Computed values

a regular Al-O bond near the interface of amorphous Al2O3 on amorphous In3GaZn2O8, 2.8 Å into the amorphous Al2O3 from interface 2, total charge 0, reaction: among the atoms of Al-O + HF, a step that breaks O-Al, Al-O, Al-O and O-H and forms Al-O, Al-O and O-H; HSE (remark: one path at one site in one model; a more direct path may be much lower; more than one step, with one saddle converged; not checked against measurements); energy of the transition state with respect to the neutral site plus free HF 0.64 eV
a regular As-As bond near the interface of Al2O3 on As-terminated In0.5Ga0.5As(001), 1.2 Å into the In0.5Ga0.5As from interface 1, the upper As-terminated (001) face of In0.5Ga0.5As against Al2O3, total charge 0, reaction: among the atoms of As-As + HF, a step that breaks As-As, Al-O and F-H and forms As-As, As-H, Al-F and Al-F; RPBE (remark: one path at one site in one model; a more direct path may be much lower; an end point may not be fully relaxed; not checked against measurements); energy of the transition state with respect to the neutral site plus free HF 0.64 eV
regular Ge-Ge bond near the nitrogen-incorporated GeO2/Ge(001) interface, 1.1 Å into the Ge from interface 2, total charge 0, reaction: among the atoms of Ge-Ge + HF, a step that breaks Ge-Ge and F-H and forms Ge-H, Ge-H and Ge-F; HISS (remark: one path at one site in one model; a more direct path may be much lower; not checked against measurements); energy of the transition state with respect to the neutral site plus free HF 2.20 eV
host In-O bond close to the interface of an amorphous HfO2 film on amorphous In3GaZn2O8, 2.3 Å into the amorphous In3GaZn2O8 from interface 1, total charge 0, reaction: among the atoms of In-O + HF, a step that breaks O-H and forms O-H; HSE (remark: one path at one site in one model; a more direct path may be much lower; not checked against measurements); energy of the transition state with respect to the neutral site plus free HF 1.39 eV
missing O atom near the interface of amorphous SiO2 with amorphous InGaZnO4, atomistic model 2, 1.8 Å into the amorphous SiO2 from interface 1, total charge 0, reaction: Si-Si + HF → Si-F + H-Si; HISS (remark: one path at one site in one model; may include a change elsewhere in the stack; not checked against measurements); energy of the transition state with respect to the neutral site plus free HF 0.92 eV; formation energy of the final state from the neutral site and gas-phase HF -3.32 eV
a regular In-O bond near the interface of amorphous Al2O3 on amorphous InGaZn4O7, 2.0 Å into the amorphous InGaZn4O7 from interface 2, total charge 0, reaction: among the atoms of In-O + HF, a step that breaks In-O, Zn-F, Zn-O, Zn-O, O-H and Al-O and forms In-F, Zn-O, Zn-O, Zn-F, O-Al, Al-O and O-H; HSE (remark: one path at one site in one model; a more direct path may be much lower; not checked against measurements); energy of the transition state with respect to the neutral site plus free HF 0.62 eV
regular Si-N bond near the interface of Si2N2O on Si(001), 2.2 Å into the amorphous Si2N2O from interface 1, total charge 0, reaction: Si-N + HF → Si-F + H-N; HISS (remark: one path at one site in one model; the bonds that change differ from those named; may include a change elsewhere in the stack; more than one step, with one saddle converged; not checked against measurements); energy of the transition state with respect to the neutral site plus free HF 1.55 eV
a regular Ga-O bond near the interface of amorphous Al2O3 on amorphous InGaZnO4, 2.3 Å into the amorphous InGaZnO4 from interface 1, total charge 0, reaction: among the atoms of Ga-O + HF, a step that breaks Ga-O and O-H and forms O-H; HSE (remark: one path at one site in one model; a more direct path may be much lower; not checked against measurements); energy of the transition state with respect to the neutral site plus free HF 0.44 eV
host Al-O bond close to the interface of an amorphous ZrO2 film on amorphous Al2O3, 1.0 Å into the amorphous Al2O3 from interface 1, total charge 0, reaction: among the atoms of Al-O + HF, a step that breaks Zr-F, Zr-F, O-Al, O-H and Al-O and forms O-H, Al-F and Al-F; RPBE (remark: one path at one site in one model; a more direct path may be much lower; an end point may not be fully relaxed; not checked against measurements); energy of the transition state with respect to the neutral site plus free HF 2.16 eV
regular Al-O bond near the interface of Al2O3 on Al0.25Ga0.75N(0001), 1.6 Å into the amorphous Al2O3 from interface 1, the Ga face, (0001), of Al0.25Ga0.75N against Al2O3, total charge 0, reaction: among the atoms of Al-O + HF, a step that breaks O-Al, Al-F, O-H and Al-F and forms O-H, O-Al, Al-F and Al-F; r2SCAN+rVV10 (remark: one path at one site in one model; a more direct path may be much lower; not checked against measurements); energy of the transition state with respect to the neutral site plus free HF 1.21 eV
host Hf-O bond close to the interface of an amorphous HfO2 film on amorphous InGa3Zn2O8, 1.6 Å into the amorphous HfO2 from interface 2, total charge 0, reaction: Hf-O + HF → Hf-F + H-O; r²SCAN (remark: one path at one site in one model; a doubtful saddle; no saddle lies above both ends; more than one step, with one saddle converged; not checked against measurements); energy of the transition state with respect to the neutral site plus free HF 0.60 eV
regular Si-N bond near the interface of nitrided SiO2 on 4H-SiC(11-20), 0.8 Å into the 4H-SiC from interface 1, total charge 0, reaction: among the atoms of Si-N + HF, a step that breaks F-H and forms Si-F and N-H; HSE (remark: one path at one site in one model; a more direct path may be much lower; not checked against measurements); energy of the transition state with respect to the neutral site plus free HF 1.75 eV
regular Al-O bond near the interface of Al2O3 on Ga-terminated GaAs(001), 1.2 Å into the amorphous Al2O3 from interface 1, the upper cation-terminated (001) face of GaAs against Al2O3, total charge 0, reaction: Al-O + HF → Al-F + H-O; r2SCAN+rVV10 (remark: one path at one site in one model; the bonds that change differ from those named; may include a change elsewhere in the stack; not checked against measurements); energy of the transition state with respect to the neutral site plus free HF 0.44 eV; formation energy of the final state from the neutral site and gas-phase HF -1.11 eV